DFT results

Task: estimate the r2SCAN result for an O atom (bonded to 2 Ga and 2 Zn; to 1 Ga and 2 Zn without the defect; 3.14 Å from the defect) at interstitial H (charge -1; as a hydroxyl; nearest metals Ga at 2.4 Å, Zn at 2.7 Å, Ga at 2.7 Å, Ga at 3.0 Å and Zn at 3.1 Å) in amorphous Ga-Zn-O with Ga:Zn = 2:1 (remark: not checked against measurements; a learned potential made the glass; metals trap two of the electrons; without the cell's charged background, about 0.2 eV higher per unit of positive charge; with the core hole its sign may differ).
Answer: O 1s binding energy shift in the initial-state approximation, relative to the O mean in the pristine film -0.71 eV and initial-state chemical shift of the O 1s XPS binding energy from the same atom's defect-free value -0.17 eV

Task: estimate the LAK on r2SCAN geometries result for an O atom (bonded to 1 Ga and 3 Zn; to 1 Ga and 2 Zn without the defect; 3.01 Å from the defect) at interstitial H (charge -1; as a hydroxyl; nearest metals Zn at 2.4 Å, Zn at 2.4 Å, Zn at 2.7 Å, Zn at 2.9 Å and Ga at 3.3 Å) in amorphous Ga-Zn-O with Ga:Zn = 1:2 (remark: such values missed their lab check; a learned potential made the glass; metals trap two of the electrons, and in HSE06 such forms are almost never as stable as charge +1; includes a lasting rearrangement of the glass).
Answer: C_Q (e²qQ/h) of ¹⁷O 3.00 MHz

Task: estimate the HISS result for O-site vacancy in the amorphous phase of In2O3 (realization no. 4 of the 180-atom cell) (remark: a learned potential made the glass; not checked against measurements).
Answer: effective long-range hopping barrier with the deepest site as energy zero, charge +2 1.66 eV

Task: estimate the DD-PBE0 on HSE06 geometries result for the Sc–Nb complex (Sc_Zr–Nb_Zr) in monoclinic ZrO2 (+1 charge state, S = 1/2, symmetry close to C1) (remark: a lower, rearranged state exists).
Answer: net unpaired spin on all niobium atoms combined 0.00 electrons, net unpaired spin on all oxygen atoms combined 1.04 electrons, net unpaired spin on all scandium atoms combined -0.01 electrons and net unpaired spin on all zirconium atoms combined -0.03 electrons